Calculated properties

| crystal | symmetry | case | theory | result |
|---|---|---|---|---|
| Ga2 Ni2 Sc1 Sr1 | No. 164 | - | PBEsol | density of states within about 0.2 eV of the Fermi level 0.830 states/eV per atom; shear modulus (Hill average) 25.66 GPa; Young's modulus (Hill average) 68.88 GPa; elastic constant C11 130.6 GPa; elastic constant C12 67.80 GPa; elastic constant C13 43.60 GPa |
| Ni1 Pd1 Sn2 | No. 99 | biaxially strained by +1.5% in the (001) plane | HSE06 | density of states within about 0.2 eV of the Fermi level 0.259 states/eV per atom; mean Fermi velocity 8.637 10⁵ m/s |